crystal, symmetry, system, method, result, measured
Al4CuRh, "I422, tetragonal", +2.4% uniaxial strain along [001], PBEsol, "uniaxial stress, positive in tension 3.377 GPa", -
wurtzite GaP, P63mc, -, PBEsol, formation energy -0.40 eV per atom, GaP (F-43m): formation enthalpy -24 kcal/mol (298 K)